{"formula": "Al", "sg": "Fm-3m", "case": "cleavage through a sheet of Ni on Al sites in the (111) plane, 3.63 Ni per nm² or 1 per 4 primitive cells of the plane, neutral cell, cut between atomic planes 2.30 Å apart", "xc": "RPBE on rescaled r2SCAN geometries", "remark": "the same calculation in r2SCAN missed its lab check", "change in relaxed work of separation per Ni atom (bulk-to-surface segregation energy, negative if embrittling) [eV]": 0.14, "change in relaxed work of separation ΔW_sep/W_sep,0 relative to the pure crystal [%]": 5.0}